{"formula": "Bi2Se3", "case": "sheet", "xc": "HSE06@PBE", "ionization potential [eV]": 6.0}
{"formula": "In3N2As", "sg": "Imm2", "case": "+2% biaxial strain in the (001) plane", "xc": "PBE", "N(E) within ~0.2 eV of EF [states/eV per atom]": 0.070}
{"formula": "WHf3Se2Te6", "sg": "P3m1", "xc": "rev-vdW-DF2", "ΔEf [eV per atom]": -0.6}
{"formula": "AuGaGeTe4", "sg": "#39", "xc": "PBEsol", "remark": "doubtful: it includes the strain energy of another functional's geometry", "relative energy E_rel (reference: I-4 ordering) [meV atom⁻¹]": 53.09}
{"formula": "NaLaZr2O6", "sg": "#123", "xc": "revTPSS", "me* [m_0]": 0.58}
{"formula": "Ag2TaSbO6", "sg": "#148", "case": "under +5.4% shear between [1-100] and [0001]", "xc": "HSE06@PBE", "calculated energy gap [eV]": 3.3}
{"formula": "magnesium oxide", "xc": "HSE06", "calculated lowest direct band-gap energy E_dir [eV]": 6.235, "experiment": "band gap 8.0 eV (rock-salt, approximate value)"}
{"formula": "ScLu2AlO6", "sg": "#187", "xc": "MACE-MPA-0+D3(BJ) (machine-learned potential)", "incompressibility [GPa]": 171}
{"formula": "LaAlInN3", "sg": "#156", "xc": "PBEsol", "Debye temperature derived from elastic moduli [K]": 357.0}
{"formula": "Ge2SiN4", "sg": "R3m", "case": "-1.5% biaxial strain in the (0001) plane", "xc": "PET-OMat-S (machine-learned potential)", "energy relative to the unstrained structure [meV atom⁻¹]": 9.101, "average in-plane stress (σxx + σyy)/2 (tensile > 0) [GPa]": -10.49}
{"formula": "Cs6CoZnCl10", "sg": "#121", "case": "-2.4% strain along [110], no Poisson relaxation", "xc": "revPBE", "net magnetic moment μ [μB per atom]": 0.2}
{"formula": "Cd3SeTe2", "sg": "#119", "case": "uniaxially strained by -2.4% along [100]", "xc": "PBEsol", "cell length c [Å]": 19.30, "density [g cm⁻³]": 5.827, "nearest-neighbor distance averaged over all atoms [Å]": 2.725, "minimum first-shell coordination distance d_min of Cd [Å]": 2.658, "distance from cadmium to the furthest atom in its first coordination sphere [Å]": 2.793, "average transverse strain [%]": 0.837}
{"formula": "YbPd2Pb2", "sg": "I4/mmm", "xc": "PW91", "remark": "doubtful: the average over energy may be far from the value at the Fermi level itself, and can even change the other way", "N(E) within ~0.2 eV of EF [states/eV per atom]": 1.109}
{"formula": "hafnium nitride", "sg": "#194", "xc": "PET-OMAD-S (machine-learned potential)", "incompressibility [GPa]": 248, "experiment": "HfN (Fm-3m): bulk modulus 260 GPa"}
{"formula": "In2GaAl3N6", "sg": "Cm", "xc": "PBE", "me* [m_0]": 0.18}
{"formula": "Cs4HgCdTe2", "sg": "#166", "case": "under biaxial strain of -2% in the (0001) plane", "xc": "PBE", "average volume per atom [A^3/atom]": 46}